Computed values

When a surface Ta atom (bonded to 10 Ta, and to 2 Cl of the adsorbate; 0.1 Å above the adsorbate-free surface's top heavy atom) beside reacted Si2Cl6 (split into ClSi (on Ta), 5 × Cl (on Ta) and Si (on Ta)) on adsorbate-free Ta (110) facet (coverage 0.81 per nm²) is calculated with r²SCAN ΔSCF on r²SCAN+rVV10 geometries (remark: its lab check passed, but had no case like this; other products may be lower), the core-level Ta 4f7/2 binding energy (from the Fermi level, calibrated to one measured line) is 22.20 eV, the core-level Ta 4f7/2 binding-energy shift (relative to the substrate's own line) is 0.64 eV, the initial-state part of the Ta 4f7/2 shift (relative to the substrate's own line) is 0.72 eV and the final-state (screening) part of the Ta 4f7/2 shift (relative to the substrate's own line) is -0.08 eV.